DFT (LDA) gives Mo4As5P [Cm] an average DOS within approximately ±0.4 eV of the Fermi level of 0.287 states/eV per atom.

SG4 predicts that a Pb atom occupying a Pt lattice site in NiPtCa2N [P4/mmm] (sublattice concentration 1/6) has an average DOS within approximately ±0.4 eV of the Fermi level of 0.481 states/eV per atom.

DFT-r2SCAN gives a N atom occupying a C lattice site (site 2 of 8) in NbTa4Hf3C8 [Cm] (sublattice concentration 1/24) an average DOS within approximately ±0.4 eV of the Fermi level of 0.269 states/eV per atom.

DFT (LDA) predicts that I substituting for Te (next to 1 Sn, 1 Ti and 1 Zr) in Zr2TiSnTe8 [P2/m] (1 in 16) has an average DOS within approximately ±0.4 eV of the Fermi level of 0.420 states/eV per atom.

r2SCAN+SOC predicts that a Ge atom occupying a Ga lattice site in GaV3C2 [P63/mmc] (sublattice concentration 1/8) has an average DOS within approximately ±0.4 eV of the Fermi level of 0.536 states/eV per atom.

DFT-HSE06 predicts that neutral interstitial Zr in Al8CoZr2 [P4/mmm] (33-atom supercell) has an average DOS within approximately ±0.4 eV of the Fermi level of 0.308 states/eV per atom.

DFT-r2SCAN gives a neutral Ni-on-Ru antisite in Ni3RuSi4 [R3] (32-atom supercell) an average DOS within approximately ±0.4 eV of the Fermi level of 0.281 states/eV per atom.

r2SCAN+SOC predicts that a Se atom occupying a B lattice site (6-fold site) in Ru2B3 [P63/mmc] (sublattice concentration 1/24) has an average DOS within approximately ±0.4 eV of the Fermi level of 0.290 states/eV per atom.

BEEF-vdW predicts that a neutral In vacancy (next to 4 In and 1 Te) in In5Bi2Te [Fmm2] (32-atom cell) has an average DOS within approximately ±0.4 eV of the Fermi level of 0.432 states/eV per atom.

SCAN gives Sn3PdBa2 [Fmmm] an average DOS within approximately ±0.4 eV of the Fermi level of 0.527 states/eV per atom.

HSE12s gives Ti2AgAl3 [P3m1] an average DOS within approximately ±0.4 eV of the Fermi level of 0.479 states/eV per atom.

r2SCAN+SOC gives a neutral V vacancy (next to 8 Ru) in V5Ru6Si [Cmmm] (36-atom cell) an average DOS within approximately ±0.4 eV of the Fermi level of 0.909 states/eV per atom.

DFT-PBEsol predicts that a neutral Ta-site vacancy (site 1 of 2) in Nb3Ta2HfC6 [P3m1] (48-atom supercell) has an average DOS within approximately ±0.4 eV of the Fermi level of 0.307 states/eV per atom.

DFT-r2SCAN gives S substituting for N in Zr6NO [R-3] (1 in 4) an average DOS within approximately ±0.4 eV of the Fermi level of 0.585 states/eV per atom.

r2SCAN+D3(BJ)+SOC predicts that Nb2SnC [Cmcm] has an average DOS within approximately ±0.4 eV of the Fermi level of 0.459 states/eV per atom.

DFT-PBEsol predicts that a neutral Au-site vacancy in AlAuNb [P63/mmc] (36-atom supercell) has an average DOS within approximately ±0.4 eV of the Fermi level of 0.761 states/eV per atom.

DFT-r2SCAN gives a neutral Ge-site vacancy (next to 4 Ge, 1 Nb, 1 Si and 4 W) in WNbGe2Si2 [P4mm] (24-atom supercell) an average DOS within approximately ±0.4 eV of the Fermi level of 0.379 states/eV per atom.

HSE03 predicts that neutral interstitial Mg in AlMg3Ba2 [R-3m] (24-atom supercell) has an average DOS within approximately ±0.4 eV of the Fermi level of 0.618 states/eV per atom.

vdW-DF3-opt1 gives Hf5C3Sn2 [C2/m] an average DOS within approximately ±0.4 eV of the Fermi level of 0.280 states/eV per atom.

DFT-HSE06 gives GaNiCoSc [F-43m] an average DOS within approximately ±0.4 eV of the Fermi level of 0.284 states/eV per atom, a spin polarisation of the electronic states near the Fermi level of 34.33 % and a maximum local spin moment of 1.554 μ_B.

DFT-HSE06 gives a K atom occupying a Mo lattice site in AlB2-type molybdenum diboride (sublattice concentration 1/8) an average DOS within approximately ±0.4 eV of the Fermi level of 0.329 states/eV per atom.

HSEsol predicts that a neutral Sb-site vacancy in Pd3Sb2 [Ibam] (30-atom supercell) has an average DOS within approximately ±0.4 eV of the Fermi level of 0.338 states/eV per atom.

r2SCAN+SOC gives a Fe atom occupying an Ir lattice site in SnRhIrHf [I-4m2] (Fe doping level: 20%) (remark: doubtful: the average over energy may be far from the value at the Fermi level itself, and can even change the other way) an average DOS within approximately ±0.4 eV of the Fermi level of 0.309 states/eV per atom.

BEEF-vdW gives Sb substituting for Nb in A15 Nb3Si [Pm-3n] (1 in 24) an average DOS within approximately ±0.4 eV of the Fermi level of 0.849 states/eV per atom.